| Formula | Symmetry | Case | Method | Remark | Result |
|---|---|---|---|---|---|
| divanadium nitride (V₂N) | P3̄1m, #162 | diffusion of interstitial C, C kicks out N and occupies its site en route, direction of slowest transport, parallel to the (001) plane | PBEsol + harmonic transition-state theory on rescaled r²SCAN geometries and vibrations | not checked against measurements; the lowest interstitial has a host atom off its site, which may take a high barrier to reach; in the undisturbed crystal it would dissolve less, bind to vacancies more strongly and perhaps move faster; one saddle of the network is mostly a move of host atoms, with an assumed prefactor | log10 diffusivity (m²/s, T = 100 °C) -44.3; log10 diffusivity (m²/s, T = 400 °C) -27.5; log10 diffusivity (m²/s, T = 800 °C) -19.8; apparent activation energy of the diffusion coefficient at 400 °C 2.78 eV; common logarithm of the diffusion frequency factor D₀ in m²/s at 400 °C -6.7 |
| monoclinic gallium oxide | - | Fe-Zr pair (FeGa–ZrGa), lowest-energy configuration for each charge state | HSE06 | the supercell may bias an open shell's anisotropy; not checked against measurements | lowest principal elastic dipole moment at charge +1 and E_F = E_v (positive sign: defect expands the lattice) 10.1 eV; intermediate principal value of the elastic dipole tensor (positive = expansive) for charge state +1, Fermi level at the VBM 11.7 eV; maximum eigenvalue of the elastic dipole tensor P_ij for q = +1 and E_F = E_VBM (positive = expansive) 12.7 eV |